First-principles data

- Sn2Se3Te [P-6m2]: MS2 (remark: doubtful) DOS near E$_{F}$ (about ±0.4 eV) 0.427 states/eV per atom
- Ca2Rh3Pt2B4 [Fmmm]: DFT-r2SCAN DOS near E$_{F}$ (about ±0.4 eV) 0.288 states/eV per atom
- Ba6InGaO10 [I-42m], +3% biaxial strain in the (001) plane: DFT (LDA) DOS near E$_{F}$ (about ±0.4 eV) 1.129 states/eV per atom
- Au$_{6}$Hg$_{2}$Pt$_{3}$Zn [Cmm2, No. 35], -1% biaxial strain in the (100) plane: DFT-HSE06 DOS near E$_{F}$ (about ±0.4 eV) 0.247 states/eV per atom, average of the two in-plane principal stresses (tension taken as positive) -1.252 GPa
- Ti3C2Sn MAX phase [P63/mmc]: DFT-PBEsol DOS near E$_{F}$ (about ±0.4 eV) 0.331 states/eV per atom
- GeRu$_{6}$SiZn$_{4}$ [C2/m, No. 12]: HSEsol DOS near E$_{F}$ (about ±0.4 eV) 0.703 states/eV per atom, energy of mixing ΔE$_{mix}$ (reference states: Ru$_{3}$Zn$_{2}$Si and Ru$_{3}$Zn$_{2}$Ge, both in space group Cmmm) 1.929 meV/atom
- In$_{3}$Ir$_{2}$Pd [P4/mmm, No. 123]: SCAN DOS near E$_{F}$ (about ±0.4 eV) 0.246 states/eV per atom
- Hf$_{3}$S$_{5}$Te$_{3}$Zr [P3m1, No. 156]: DFT (LDA) DOS near E$_{F}$ (about ±0.4 eV) 0.283 states/eV per atom
- PdPtSeTe$_{3}$ [Cm, No. 8]: r2SCAN+D3(BJ) DOS near E$_{F}$ (about ±0.4 eV) 0.415 states/eV per atom
- W3TaSi8 [P4/mmm]: AM05 DOS near E$_{F}$ (about ±0.4 eV) 0.183 states/eV per atom
- Mg4Mn4Si3Ge [I4mm], +1.5% uniaxial strain along [110], other dimensions held: DFT-PBEsol (remark: not the ground state) DOS near E$_{F}$ (about ±0.4 eV) 0.556 states/eV per atom, DOS spin polarization near E$_{F}$ -14.26 %, highest spin magnetic moment among all atomic sites 1.823 μ_B, strain energy per atom 1.762 meV/atom, axial stress under uniaxial loading (tensile positive) 2.359 GPa
- AuV [P4/mmm, No. 123]: DFT-HSE06 DOS near E$_{F}$ (about ±0.4 eV) 0.698 states/eV per atom, max. Γ phonon freq. (computed cell) 243.7 cm-1
- Mo2SSe3 [C2/m]: r2SCAN+rVV10 DOS near E$_{F}$ (about ±0.4 eV) 0.497 states/eV per atom
- C$_{3}$HfNbTa [P$\bar{3}$m1, No. 164]: DFT-HSE06 DOS near E$_{F}$ (about ±0.4 eV) 0.243 states/eV per atom, isotropic shear modulus μ (Hill approximation) 236.7 GPa, isotropic Young's modulus in the Voigt–Reuss–Hill (VRH) scheme 565.8 GPa, elastic modulus C$_{11}$ 617.2 GPa, elastic modulus C$_{12}$ 140.9 GPa, elastic modulus C$_{13}$ 170.7 GPa
- B$_{4}$Ca$_{2}$Co$_{4}$NO [Cmmm, No. 65], -1.2% uniaxial strain along [100]: r2SCAN+rVV10 DOS near E$_{F}$ (about ±0.4 eV) 0.491 states/eV per atom, strain energy per atom 1.532 meV/atom, axial stress under uniaxial loading (tensile positive) -4.190 GPa
- NbV2 [Fd-3m]: r2SCAN+D3(BJ)-ATM DOS near E$_{F}$ (about ±0.4 eV) 1.284 states/eV per atom
- S$_{6}$Te$_{2}$V$_{3}$W [P3m1, No. 156]: DFT-HSE06 DOS near E$_{F}$ (about ±0.4 eV) 0.088 states/eV per atom, DOS spin polarization near E$_{F}$ 44.55 %, highest spin magnetic moment among all atomic sites 1.177 μ_B
- AgCuSc$_{2}$ [P4/mmm, No. 123]: WC DOS near E$_{F}$ (about ±0.4 eV) 0.923 states/eV per atom
- AuBiCu$_{2}$Se$_{4}$ [I$\bar{4}$2m, No. 121]: optB88-vdW DOS near E$_{F}$ (about ±0.4 eV) 0.608 states/eV per atom
- CuIrMoW [F222, No. 22]: DFT (LDA) DOS near E$_{F}$ (about ±0.4 eV) 0.941 states/eV per atom
- La$_{2}$PdSi$_{3}$ [C2, No. 5]: OFR2 DOS near E$_{F}$ (about ±0.4 eV) 0.471 states/eV per atom
- CrIr$_{3}$ [R$\bar{3}$m, No. 166]: DFT (LDA) DOS near E$_{F}$ (about ±0.4 eV) 0.835 states/eV per atom, DOS spin polarization near E$_{F}$ 30.07 %, highest spin magnetic moment among all atomic sites 1.375 μ_B
- Ge$_{3}$La$_{4}$Sn [Cm, No. 8]: DFT-r2SCAN DOS near E$_{F}$ (about ±0.4 eV) 0.730 states/eV per atom, max. Γ phonon freq. (computed cell) 166.5 cm-1, energy of mixing ΔE$_{mix}$ (reference states: LaSn and LaGe, both in space group Cmcm) 21.47 meV/atom
- B2 CoHf: r2SCAN+rVV10 DOS near E$_{F}$ (about ±0.4 eV) 0.432 states/eV per atom, DOS spin polarization near E$_{F}$ 64.58 %, highest spin magnetic moment among all atomic sites 1.403 μ_B
- Ti2GeSi3 [P4/nmm]: DFT-PBEsol DOS near E$_{F}$ (about ±0.4 eV) 0.806 states/eV per atom
- GaGe$_{2}$In$_{2}$ScSe$_{6}$ [C2, No. 5]: DFT-r2SCAN DOS near E$_{F}$ (about ±0.4 eV) 0.230 states/eV per atom
- OsRuSe$_{4}$ [P2$_{1}$/c, No. 14]: DFT (LDA) DOS near E$_{F}$ (about ±0.4 eV) 0.406 states/eV per atom
- Hf$_{4}$STe [Amm2, No. 38]: DFT-r2SCAN DOS near E$_{F}$ (about ±0.4 eV) 0.382 states/eV per atom, max. Γ phonon freq. (computed cell) 314.6 cm-1
- Ta3Fe3Ni3AlGa2 [Imm2]: DFT-r2SCAN DOS near E$_{F}$ (about ±0.4 eV) 0.315 states/eV per atom, DOS spin polarization near E$_{F}$ 34.48 %, highest spin magnetic moment among all atomic sites 1.492 μ_B, energy of mixing ΔE$_{mix}$ (reference states: TaFeNiAl and TaFeNiGa, both in space group F$\bar{4}$3m) -0.704 meV/atom
- Al$_{2}$In$_{4}$MgSr$_{4}$Zn [P1, No. 1]: PBEsol+D3(BJ) DOS near E$_{F}$ (about ±0.4 eV) 0.434 states/eV per atom
- Cu$_{2}$HfSe$_{3}$ [P2$_{1}$/m, No. 11], on the lattice of Cu2HfS3: optPBE-vdW DOS near E$_{F}$ (about ±0.4 eV) 0.084 states/eV per atom
- Ga$_{2}$Hf$_{2}$MoV [P$\bar{4}$m2, No. 115]: DFT-r2SCAN DOS near E$_{F}$ (about ±0.4 eV) 0.622 states/eV per atom, energy of mixing ΔE$_{mix}$ (reference states: HfVGa and HfMoGa, both in space group P4/nmm) -28.29 meV/atom